## D019 Ni3In, uniaxially strained by -1.6% along [0001]
DFT (PBEsol) results
near-Fermi-level density of states (DOS, window half-width ≈ 0.2 eV): 1.083 states/eV per atom
spin polarisation near the Fermi level: -36.14 %
maximum spin magnetic moment on a single atom: 0.169 μ_B
strain energy Es: 2.228 meV atom⁻¹
applied uniaxial stress (σ > 0 for tension): -3.945 GPa